DFT results

Formula, Space group, measured, Functional, Result
D022-GaMn₃, #139, saturation moment per atom = 0.26 μB (D022), r2SCAN+rVV10, net magnetization 0.50 μB/atom
Ti2Au, I4/mmm, -, HISS, calculated band gap Eg 0.00 eV